Computed values

crystal  symmetry  expt.  functional  density [g cm⁻³]  energy relative to competing phases [meV atom⁻¹]  E$_{coh}$ per atom [eV/atom]  total density of states (TDOS) at E$_F$ [per eV per atom]
AlC$_2$W$_2$Zr  P6$_3$/mmc, #194  -  r2SCAN  10.80  88  7.10  0.54
ThNi2RuBe2  Cmmm  -  r2SCAN  9.74  19  5.33  0.45
Hf3TaN  Pm-3m  -  r2SCAN  13.86  82  7.13  0.50
FeB  I41/amd  FeB (Pnma): density = 6.75 g/cm³  r2SCAN  6.78  8  5.69  0.42